Simulation summary

C8H20F6N4O6PRh2 (No. 2) by r2SCAN+rVV10 -> effective hole mass at 15 degrees from the direction perpendicular to the a–c plane 11 m_e, hole eff. mass (15° from a) 15 m_e
Nb3BrCl7 (No. 8) by r2SCAN+rVV10 -> hole effective mass along b 2.4 m_e, mh* (2° from a*) 2.6 m_e, effective mass of holes at 2° to the c-axis 4.0 m_e
niobium oxide dibromide (NbOBr2) (No. 5) by r2SCAN+rVV10 -> effective mass of holes at 3° to the c-axis 4.9 m_e, mh* (3° from a*) 6.0 m_e, hole effective mass along b 32 m_e
RaPb3O4 (No. 190) by r²SCAN -> effective mass of holes in the a–b plane 1.1 m_e, hole effective mass along [001] 2.2 m_e
Rb2AcUTe4 (No. 10) by r2SCAN+rVV10 -> hole effective mass along b 2.1 m_e, hole eff. mass (3° from a) 6.2 m_e
NaCu2ThCl8 (No. 2) by r2SCAN+rVV10 -> mh* (25° from a*) 30 m_e, m*h (14° off [01−1]) 46 m_e
Na6AuBr8 (I4/mmm) by r2SCAN+rVV10 -> effective mass of holes in the a–b plane 17 m_e, hole effective mass along [001] 6.1 m_e
SrCdF4 (I41/a) by r²SCAN -> effective mass of holes in the a–b plane 3.7 m_e, hole effective mass along [001] 4.8 m_e